Simulation summary

[HSE06 on r2SCAN geometries] InGaZnO₄ (amorphous), O atom (bonded to 1 In, 1 Ga and 1 Zn; 2.63 Å from the defect) at an O vacancy holding one H (charge -1; as H on metal; the missing O was bonded to 2 Ga and 1 Zn; nearest metals In at 2.0 Å, In at 2.1 Å, In at 2.4 Å, Ga at 2.8 Å and Ga at 3.5 Å) (remark: such values missed their lab check; a learned potential made the glass; it may ionize in a larger cell; metals trap two of the electrons, and in HSE06 such forms are almost never as stable as charge +1): quadrupole coupling C_Q of ¹⁷O = 5.98 MHz